Computed values

Q: What does HSE06 give for fluorite europous fluoride (temperature: 300) (remark: without scattering by spins)?
A: The lattice contribution to the thermal conductivity at 300 K, maximum over all directions (Boltzmann transport, HSE06) is 5.02 W/m-K, the direction-averaged LTC in the isotopically pure limit at 300 K (phonon BTE at the HSE06 level) is 5.03 W/m-K, the lattice contribution to the a-axis thermal conductivity at 300 K (HSE06 + BTE) is 5.02 W/m-K, the b-axis lattice thermal conductivity at 300 K (HSE06, phonon BTE) is 5.02 W/m-K and the BTE-predicted c-direction phonon thermal conductivity κ_ph at 300 K in HSE06 is 5.02 W/m-K.

Q: What does HSE06 give for ordered AgAlSe0.5S1.5 (space group No. 5) (temperature: 300)?
A: The lattice contribution to the thermal conductivity at 300 K, maximum over all directions (Boltzmann transport, HSE06) is 1.39 W/m-K, the direction-averaged LTC in the isotopically pure limit at 300 K (phonon BTE at the HSE06 level) is 1.24 W/m-K, the 4ph share of the total scattering rate of heat-carrying phonons at 300 K (HSE06 phonon BTE) is 24.2 %, the phonon mean free path at 50% cumulative lattice thermal conductivity at 300 K (BTE, HSE06) is 32.2 nm, the lattice contribution to the a-axis thermal conductivity at 300 K (HSE06 + BTE) is 1.22 W/m-K and the b-axis lattice thermal conductivity at 300 K (HSE06, phonon BTE) is 1.20 W/m-K.

Q: What does HSE06 give for La2O2(SO4) (space group C2/c)?
A: The lattice contribution to the thermal conductivity at 300 K, maximum over all directions (Boltzmann transport, HSE06) is 3.74 W/m-K.

Q: What does HSE06 give for stannite CuZn2InS4 (space group I-42m) (temperature: 300)?
A: The lattice contribution to the thermal conductivity at 300 K, maximum over all directions (Boltzmann transport, HSE06) is 13.64 W/m-K, the direction-averaged LTC in the isotopically pure limit at 300 K (phonon BTE at the HSE06 level) is 13.62 W/m-K, the 4ph share of the total scattering rate of heat-carrying phonons at 300 K (HSE06 phonon BTE) is 17.0 %, the phonon mean free path at 50% cumulative lattice thermal conductivity at 300 K (BTE, HSE06) is 267.7 nm, the lattice contribution to the a-axis thermal conductivity at 300 K (HSE06 + BTE) is 13.38 W/m-K and the b-axis lattice thermal conductivity at 300 K (HSE06, phonon BTE) is 13.38 W/m-K.

Q: What does HSE06 give for pyrochlore lutetium stannate (temperature: 300)?
A: The lattice contribution to the thermal conductivity at 300 K, maximum over all directions (Boltzmann transport, HSE06) is 2.34 W/m-K, the direction-averaged LTC in the isotopically pure limit at 300 K (phonon BTE at the HSE06 level) is 2.35 W/m-K, the 4ph share of the total scattering rate of heat-carrying phonons at 300 K (HSE06 phonon BTE) is 15.0 %, the phonon mean free path at 50% cumulative lattice thermal conductivity at 300 K (BTE, HSE06) is 21.8 nm, the lattice contribution to the a-axis thermal conductivity at 300 K (HSE06 + BTE) is 2.34 W/m-K and the b-axis lattice thermal conductivity at 300 K (HSE06, phonon BTE) is 2.34 W/m-K.

Task: estimate the HSE06 result for double perovskite TiMnLa2O6 (temperature: 300) (remark: without scattering by spins).
Answer: lattice contribution to the thermal conductivity at 300 K, maximum over all directions (Boltzmann transport, HSE06) 3.73 W/m-K, direction-averaged LTC in the isotopically pure limit at 300 K (phonon BTE at the HSE06 level) 3.35 W/m-K, lattice contribution to the a-axis thermal conductivity at 300 K (HSE06 + BTE) 3.63 W/m-K, b-axis lattice thermal conductivity at 300 K (HSE06, phonon BTE) 2.75 W/m-K and BTE-predicted c-direction phonon thermal conductivity κ_ph at 300 K in HSE06 3.73 W/m-K

Q: What does HSE06 give for inverse spinel MgGa2O4 (space group Imma)?
A: The lattice contribution to the thermal conductivity at 300 K, maximum over all directions (Boltzmann transport, HSE06) is 31.03 W/m-K.

Q: What does HSE06 give for rock-salt MgS (space group Fm-3m)?
A: The lattice contribution to the thermal conductivity at 300 K, maximum over all directions (Boltzmann transport, HSE06) is 15.72 W/m-K.